First-principles data

r2SCAN gives CdSr₃O [No. 221] (spin-unpolarized) a formation enthalpy of -1.29 eV/atom.

HSE06 gives GaMgAgSe₃ [No. 20] (carriers: holes) a smallest eigenvalue of the HSE06 hole effective mass tensor of 1.06 m_0, a HSE06 hole effective mass along the heaviest direction of 1.26 m_0, an assured HSE06 hole DOS effective mass of 0.94 m_0, a valence-band N_v*K* at the HSE06 level of 1.0, an assured HSE06 complexity factor for holes of 0.8 and a min[E_VB1(k) − E_VB2(k)] for the top two valence bands near the VBM (HSE06) of 0.10 eV.